Calculated properties

Q: What does rev-vdW-DF2 give for HfO2 (No. 29)?
A: The electron effective mass m* is 1.82 m₀.

Q: What does r2SCAN+rVV10 give for SnWO5 (No. 107)?
A: The electron effective mass m* is 1.34 m₀.

Task: estimate the r2SCAN meta-GGA result for rutile NiF2 (P42/mnm).
Answer: electron effective mass m* 2.19 m₀

Task: estimate the DFT-LDA result for ordered Ta0.5Nb0.5N (No. 5) (-1.2% uniaxial deformation along [100]) (remark: doubtful).
Answer: electron effective mass m* 0.47 m₀

Task: estimate the LAK result for PbGeSSe (No. 26) (biaxial ε∥ = -1%, (010) plane) (remark: doubtful: it relaxed to a cell whose proportions differ from the given one's by over 8%).
Answer: electron effective mass m* 0.36 m₀

Q: What does PBE+U give for ordered CuIn0.5Ga0.5O2 (No. 164)?
A: The electron effective mass m* is 0.40 m₀.

Task: estimate the GGA-PBEsol result for ordered Sn0.75Ge0.25O2 (No. 12) (biaxial ε∥ = +3%, (001) plane).
Answer: electron effective mass m* 0.16 m₀

Q: What does r2SCAN+rVV10 give for β-Sn3N4 (P63/m)?
A: The electron effective mass m* is 0.10 m₀.

Task: estimate the GGA-PBEsol result for Li3PS2Se2 (No. 42).
Answer: electron effective mass m* 0.66 m₀

Q: What does GGA-PBEsol give for ordered Ge2.5Si0.5N4 (No. 82) (biaxial ε∥ = -1%, (001) plane)?
A: The electron effective mass m* is 0.26 m₀.

Task: estimate the r2SCAN meta-GGA result for GeSi9 (Cm).
Answer: electron effective mass m* 0.26 m₀

Task: estimate the rev-vdW-DF2 result for K3BaSe2Cl (No. 123).
Answer: electron effective mass m* 0.31 m₀

Task: estimate the r2SCAN meta-GGA result for ZnV2O6 (No. 5) (biaxial ε∥ = +1.5%, (001) plane) (remark: doubtful: the k-points may have missed a band edge, or a crossing of bands).
Answer: electron effective mass m* 4.02 m₀

Task: estimate the GGA-PBEsol result for theta-Al2O3 (No. 12) (external pressure of 2.5 GPa).
Answer: electron effective mass m* 0.37 m₀

Q: What does GGA-PBEsol give for In2GaBAs4 (No. 82) (biaxial ε∥ = +1%, (100) plane)?
A: The electron effective mass m* is 0.03 m₀.

Q: What does GGA-PBE give for LuTaO4 (No. 115) (remark: doubtful)?
A: The electron effective mass m* is 0.70 m₀.